Computed values

[HSE06] Sb-substituted polar orthorhombic HfO2 with Sb on 18.8% of cation sites and 4.69% of the O sites vacant to compensate it, stress-free, one quasi-random Hf26Sb6O61 cell, single domain, axis 1 the long one and 3 along the polarization as counted from fluorite (remark: not checked against measurements): second-order elastic constant C11 = 241 GPa, second-order elastic constant C22 = 284 GPa, second-order elastic constant C33 = 306 GPa, second-order elastic constant C23 = 97 GPa, second-order elastic constant C13 = 61 GPa, second-order elastic constant C12 = 92 GPa